{"compound": "ScAuIn5", "space_group": "P4/mmm", "system": "neutral indium antisite on the gold site, 28-atom cell, μi = μi(pure element)", "method": "mBEEF", "remark": "doubtful: it includes the strain energy of another functional's geometry", "ΔEf [eV]": 1.62}
{"compound": "SnSSe", "space_group": "P63mc", "system": "neutral Se vacancy, 24-atom cell, from the pure elements", "method": "r²SCAN-L", "remark": "doubtful: it includes the strain energy of another functional's geometry", "ΔEf [eV]": 1.39}
{"compound": "Sr2Rh2GeSi", "space_group": "P4mm", "system": "neutral Si interstitial, 24-atom cell, from the pure elements", "method": "HSE06", "remark": "doubtful: it includes the strain energy of another functional's geometry", "ΔEf [eV]": -0.07}
{"compound": "Hf3RhCoCuAl3", "space_group": "P-6", "system": "neutral hafnium vacancy defect, 27-atom cell, μi = μi(pure element)", "method": "r2SCAN", "ΔEf [eV]": 3.72}
{"compound": "AuCu2Sn3", "space_group": "R-3c", "system": "neutral Cu vacancy, 24-atom cell, from the pure elements", "method": "PBEsol", "ΔEf [eV]": 0.38}
{"compound": "Hf3S2SeTe3", "system": "neutral selenium vacancy defect in a sheet, 36-atom cell, μi = μi(pure element)", "method": "r²SCAN+D3(BJ)", "ΔEf [eV]": 4.12}
{"compound": "MgCdZn4Te6", "space_group": "P3m1", "system": "neutral Cd vacancy, 48-atom cell, from the pure elements", "method": "r²SCAN+SOC", "remark": "doubtful: it includes the strain energy of another functional's geometry", "ΔEf [eV]": 2.20}
{"compound": "HfZr5NbN7", "space_group": "R3m", "system": "neutral Zr vacancy (site 2 of 5), 42-atom cell, from the pure elements", "method": "LDA", "remark": "doubtful: it includes the strain energy of another functional's geometry", "ΔEf [eV]": 3.80}